| Crystal | Symmetry | System | Method | Remark | E$_{form}$ [eV] |
|---|---|---|---|---|---|
| Rb$_2$TeN$_2$ | #15 | point defect V$_{Te}$[0], 30-atom host supercell, chemical potentials taken from the elemental phases | PET-OMat-S (machine-learned potential) | - | 2.55 |
| RuRhPt$_2$Al$_4$ | #99 | point defect V$_{Al}$[0] (next to 8 Pt), 32-atom host supercell, chemical potentials taken from the elemental phases | PBEsol | - | 1.49 |
| ScGaAl6N8 | Pm | neutral Al vacancy (site 5 of 6), 32-atom cell, from the pure elements | LDA | doubtful: it includes the strain energy of another functional's geometry | 9.88 |
| Pd$_6$Cu$_2$Ge | #189 | point defect Cu$_{Pd}$[0] (13-fold site), 27-atom host supercell, chemical potentials taken from the elemental phases | r2SCAN | - | 0.22 |
| ordered CdSe$_{0.5}$Te$_{0.5}$ | #156 | point defect H$_{i}$[0], 36-atom host supercell, chemical potentials taken from the elemental phases | PBEsol | - | 1.54 |
| alumina | #8 | point defect V$_{Al}$[0], 30-atom host supercell, O-rich regime | LAK | doubtful: it includes the strain energy of another functional's geometry | 5.42 |
| ZrTi3V2Si6 | Pm | neutral N interstitial, 24-atom cell, from the pure elements | SCAN+rVV10 | doubtful: it includes the strain energy of another functional's geometry | -1.18 |
| Ga$_7$P$_2$As$_5$ | #8 | point defect As$_{P}$[0] (site 2 of 2), 28-atom host supercell, chemical potentials taken from the elemental phases | r²SCAN+rVV10 | - | 0.14 |
| Rb$_2$Na$_2$ThO$_4$ | #12 | point defect H$_{i}$[0], 27-atom host supercell, chemical potentials taken from the elemental phases | MACE-MPA-0+D3(BJ) (machine-learned potential) | - | -0.24 |
| In3Ga4AlSb8 | Cm | neutral Al-on-Sb antisite (site 7 of 8), 48-atom cell, from the pure elements | r²SCAN+rVV10 | doubtful: it includes the strain energy of another functional's geometry | 1.94 |
| Ga$_7$P$_6$Sb | #160 | point defect Sb$_{Ga}$[0] (site 4 of 7), 42-atom host supercell, chemical potentials taken from the elemental phases | optB86b-vdW | doubtful: it includes the strain energy of another functional's geometry | 2.87 |
| In$_2$Al$_5$P$_2$As$_5$ | #8 | point defect P$_{As}$[0] (site 3 of 5), 42-atom host supercell, chemical potentials taken from the elemental phases | LDA | - | -0.18 |
| Zn$_4$SnGeO$_8$ | #12 | point defect V$_{Zn}$[0] (6-fold site), 28-atom host supercell, chemical potentials taken from the elemental phases | HSE06 | doubtful: it includes the strain energy of another functional's geometry | 6.66 |
| La2ZnGe | Fm-3m | neutral Zn-on-La antisite, 32-atom cell, from the pure elements | r²SCAN+D3(BJ) | - | 1.36 |
| ordered InP$_{0.75}$Sb$_{0.25}$ | #1 | point defect V$_{In}$[0] (site 1 of 4), 32-atom host supercell, chemical potentials taken from the elemental phases | PBEsol | - | 1.99 |
| MnSnSe$_4$ | #12 | point defect V$_{Sn}$[0], 36-atom host supercell, chemical potentials taken from the elemental phases | BEEF-vdW | doubtful: it includes the strain energy of another functional's geometry | 2.82 |
| KTeOF$_3$ | #4 | point defect V$_{F}$[0] (site 1 of 3), 24-atom host supercell, chemical potentials taken from the elemental phases | LDA | doubtful: it includes the strain energy of another functional's geometry | 4.66 |
| Zr$_3$Ni$_8$Al | #8 | point defect V$_{Ni}$[0] (site 1 of 4), 36-atom host supercell, chemical potentials taken from the elemental phases | SevenNet-l3i5 (machine-learned potential) | - | 1.46 |
| Y$_3$CuAl$_3$Ge$_2$ | #157 | point defect V$_{Y}$[0], 27-atom host supercell, chemical potentials taken from the elemental phases | r2SCAN | - | 3.14 |
| Ta$_2$CrC$_3$ | #164 | point defect V$_{Cr}$[0], 48-atom host supercell, chemical potentials taken from the elemental phases | SevenNet-l3i5 (machine-learned potential) | - | 2.97 |
| Sc$_3$Pd$_2$In$_4$ | #174 | point defect Sc$_{In}$[0] (9-fold site), 27-atom host supercell, chemical potentials taken from the elemental phases | HSE06 | doubtful: it includes the strain energy of another functional's geometry | 1.45 |
| Al$_5$As$_3$Se$_3$ | #6 | point defect V$_{Al}$[0] (next to 4 As), 33-atom host supercell, chemical potentials taken from the elemental phases | PBEsol | doubtful | 3.96 |
| ordered Sn$_{0.0625}$Ge$_{0.5625}$Si$_{0.375}$ | #160 | point defect V$_{Si}$[0] (site 4 of 6), 48-atom host supercell, chemical potentials taken from the elemental phases | SevenNet-0 (machine-learned potential) | doubtful: a label or description may not fit the structure that was computed | 0.45 |
| TaWIr$_6$ | #123 | point defect Ir$_{Ta}$[0], 32-atom host supercell, chemical potentials taken from the elemental phases | SOGGA | doubtful: it includes the strain energy of another functional's geometry | 3.25 |
| GaAlNAs | P2221 | neutral As vacancy, 32-atom cell, from the pure elements | HSE06 | doubtful: it includes the strain energy of another functional's geometry | 0.18 |
| HfCrRuAl | #216 | point defect V$_{Al}$[0], 32-atom host supercell, chemical potentials taken from the elemental phases | PET-OMat-S (machine-learned potential) | - | 3.86 |
| BaTeSe2 | C2/c | neutral Ba vacancy, 32-atom cell, from the pure elements | rev-vdW-DF2 | - | 5.43 |
| Sr$_3$Pd$_4$Sb$_4$ | #47 | point defect Pd$_{Sb}$[0] (10-fold site), 33-atom host supercell, chemical potentials taken from the elemental phases | rMS-RPBEl | doubtful: it includes the strain energy of another functional's geometry | 1.62 |
| UOTe | P4/nmm | neutral U vacancy, 24-atom cell, from the pure elements | HSE06 | doubtful: it includes the strain energy of another functional's geometry | 7.66 |
| CaLaNi4In2 | Pmm2 | neutral La vacancy, 32-atom cell, from the pure elements | HSE06 | doubtful: it includes the strain energy of another functional's geometry | 3.42 |
| GeBi$_2$Sb$_2$Te$_7$ | #164 | point defect Te$_{i}$[0], 36-atom host supercell, chemical potentials taken from the elemental phases | TM | doubtful: it includes the strain energy of another functional's geometry | 1.24 |
| RuRhCo | #156 | point defect Ru$_{Co}$[0], 27-atom host supercell, chemical potentials taken from the elemental phases | PBEsol | - | -0.07 |